| crystal | case | theory | remark | ΔE_ads relative to the clean surface (positive = weaker adsorption) [eV] |
|---|---|---|---|---|
| SiH3SiH2 adsorbed on Mo(110) precovered with 2.9 (CH3)3CN per nm² | 1.75 nm² cell | r2SCAN+rVV10//rev-vdW-DF2 | the same calculation in rev-vdW-DF2 missed its lab check on clean surfaces; an adsorbed state may be short-lived; the clean surface's cell may differ in width | 0.08 |
| Al(CH3)3 adsorbed on Al/Ni-terminated NiAl(110) precovered with 1.2 iPr-amd per nm² | 1.64 nm² cell, iPr-amd: N,N'-diisopropylacetamidinate | RPBE//rev-vdW-DF2 | the same calculation in rev-vdW-DF2 missed its lab check on clean surfaces; the clean surface's cell may differ in width | 1.17 |
| Co(iPr-amd)2 adsorbed on Si-terminated CoSi2(111) precovered with 16.1 Si per nm² | 1.49 nm² cell, iPr-amd: N,N'-diisopropylacetamidinate | optB88-vdW//rev-vdW-DF2 | the same calculation in rev-vdW-DF2 missed its lab check on clean surfaces; it binds differently on the clean surface | 0.95 |
| RuO4 adsorbed on Ru(0001) precovered with 7.9 H per nm² | 1.02 nm² cell | r2SCAN+rVV10//rev-vdW-DF2 | the same calculation in rev-vdW-DF2 missed its lab check on clean surfaces; an adsorbed state may be short-lived; it may split as it lands; a ligand has nearly left the adsorbed molecule | 0.42 |
| Co(Me-amd)2 adsorbed on Co/Si-terminated CoSi(100) precovered with 6.4 Cl per nm² | 1.56 nm² cell, Me-amd: N,N'-dimethylacetamidinate | rev-vdW-DF2 | this method missed its lab check on clean surfaces; it binds differently on the clean surface | 2.30 |
| SiH3 adsorbed on Si-terminated NiSi2(111) precovered with 3.3 (EtCp) per nm² | 1.54 nm² cell | rev-vdW-DF2 | this method missed its lab check on clean surfaces; the layer has a lower arrangement that the search missed; the search may have missed a lower arrangement of the layer; the clean surface's cell may differ in width | 0.49 |
| SiH4* on Si-terminated C54-TiSi2(111) precovered with 8.8 Si*/nm² | cell cross-section 1.36 nm^2 | r2SCAN+rVV10//rev-vdW-DF2 | the same calculation in rev-vdW-DF2 missed its lab check on clean surfaces; a pose with a barely broken bond is lower; an adsorbed state may be short-lived | -0.02 |
| IrH(PF3)4 adsorbed on Ir(111) precovered with 5.0 O per nm² | 1.61 nm² cell | r2SCAN+rVV10//rev-vdW-DF2 | the same calculation in rev-vdW-DF2 missed its lab check on clean surfaces; an adsorbed state may be short-lived | -0.01 |
| CH2C(CH2)N* on Ni/Si-terminated NiSi(111) with Si* preadsorbed at 13.0 nm⁻² | cell cross-section 1.16 nm^2 | optB88-vdW//rev-vdW-DF2 | the same calculation in rev-vdW-DF2 missed its lab check on clean surfaces; the surface itself rearranges | 0.24 |
| RuCp2 adsorbed on Al-terminated RuAl(100) precovered with 14.9 Al per nm² | cell cross-section 1.61 nm^2 | rev-vdW-DF2 | this method missed its lab check on clean surfaces; the layer is metastable; it binds differently on the clean surface | -0.14 |
| Cu(hfac)(vtms) adsorbed on Al-terminated θ-CuAl2(001) precovered with 21.9 Cu per nm² | 1.83 nm² cell, hfac: hexafluoroacetylacetonate, vtms: vinyltrimethylsilane, SiC5H12 | r2SCAN+rVV10//rev-vdW-DF2 | the same calculation in rev-vdW-DF2 missed its lab check on clean surfaces; the surface itself rearranges; the layer rearranges into a lower form than its reference; it may split as it lands; the layer is metastable; it binds differently on the clean surface | 0.63 |
| H2 adsorbed on Rh(111) precovered with 6.0 I per nm² | 1.01 nm² cell | optB88-vdW//rev-vdW-DF2 | the same calculation in rev-vdW-DF2 missed its lab check on clean surfaces; it may split as it lands | 0.18 |